Simulation summary

Crystal  Space group  System  Theory  Remark  Surface energy relative to the bulk and H2 molecules [J/m²]
tetragonal SnSi2Ge3  I-4m2  (100) face, 8.1 Å film, hydrogen-capped  PBE  doubtful: it includes the strain energy of another functional's geometry  0.268
4H-Ge  P63/mmc  (0001) surface, 20.0 Å film, hydrogen-capped  r2SCAN  -  0.288
Si  -  (111) face, 9.5 Å film, hydrogen-capped  r2SCAN  doubtful: it includes the strain energy of another functional's geometry  0.123
2H-SiC  P63mc  (10-10) surface, 13.4 Å film, hydrogen-capped  PET-MAD-S 1.6 (machine-learned potential)  -  0.086
wurtzite SnC  -  (11-20) face, 5.3 Å film, hydrogen-capped  PBEsol  -  -0.312
orthorhombic SiGe  Amm2  (010) face, 5.9 Å film, hydrogen-capped  LDA  doubtful: it includes the strain energy of another functional's geometry  0.188
trigonal Si3Ge2Sn  P3m1  (11-20) face, 6.1 Å film, hydrogen-capped  PBE  -  0.157
monoclinic Ge2Si3  C2/m  (100) face, 17.1 Å film, hydrogen-capped  PET-OMat-S (machine-learned potential)  -  0.230
tetragonal SnSiGe2  I-42d  (110) face, 4.2 Å film, hydrogen-capped  LDA  -  0.148
trigonal Ge3Si  P3m1  (11-20) face, 8.0 Å film, hydrogen-capped  optB88-vdW  doubtful: it includes the strain energy of another functional's geometry  0.397
trigonal SnSi3  P3m1  (11-20) face, 8.1 Å film, hydrogen-capped  LDA  doubtful: it includes the strain energy of another functional's geometry  0.013
rhombohedral SnGe  R-3m  (0001) face, 14.4 Å film, hydrogen-capped  PBEsol  -  0.479
rhombohedral Sn2GeSi  R3m  (11-20) face, 8.6 Å film, hydrogen-capped  PBEsol  -  0.367
SnGe3  P-3m1  (10-10) surface, 3.6 Å film, hydrogen-capped  LDA  doubtful: it includes the strain energy of another functional's geometry  0.148
monoclinic Sn2Ge3  C2/m  (100) face, 18.7 Å film, hydrogen-capped  PBEsol  doubtful: it includes the strain energy of another functional's geometry  0.435
cubic C  Fd-3m  (110) face, 7.5 Å film, hydrogen-capped  PBE  -  -0.807
hexagonal diamond Sn  P6_3/mmc  (0001) face, 15.2 Å film, hydrogen-capped  PET-OMAD-S (machine-learned potential)  -  0.412
tetragonal Si5C  I-4m2  (100) face, 3.6 Å film, hydrogen-capped  LDA  doubtful: it includes the strain energy of another functional's geometry  -0.379
orthorhombic SnGe4Si  Imm2  (100) face, 8.2 Å film, hydrogen-capped  PET-OMat-S (machine-learned potential)  -  0.219
hexagonal SiSn  P6_3mc  (11-20) face, 4.2 Å film, hydrogen-capped  PET-OMAD-S (machine-learned potential)  -  0.292
SnGe4  C2/m  (100) surface, 18.2 Å film, hydrogen-capped  r2SCAN  doubtful: it includes the strain energy of another functional's geometry  0.378
tetragonal SnSi2  I-4m2  (100) face, 6.1 Å film, hydrogen-capped  PBEsol  -  0.234
SnGeSi4  Imm2  (010) surface, 8.1 Å film, hydrogen-capped  r2SCAN  doubtful: it includes the strain energy of another functional's geometry  0.184
tetragonal SiGeC2  P-4m2  (100) face, 4.7 Å film, hydrogen-capped  PBEsol  -  -0.195
GeSi5  P3m1  (11-20) surface, 7.8 Å film, hydrogen-capped  PET-OMAD-S (machine-learned potential)  -  0.164
orthorhombic GeSi7  Cmm2  (010) face, 19.0 Å film, hydrogen-capped  PET-OMat-S (machine-learned potential)  -  0.351
Si3Ge  Cc  (010) surface, 10.0 Å film, hydrogen-capped  revPBE  doubtful: it includes the strain energy of another functional's geometry  0.077
trigonal Si2GeSn  P3m1  (11-20) face, 4.1 Å film, hydrogen-capped  rSCAN  doubtful: it includes the strain energy of another functional's geometry  0.186
monoclinic Sn2SiGe3  Cm  (010) face, 8.4 Å film, hydrogen-capped  SevenNet-l3i5 (machine-learned potential)  -  0.533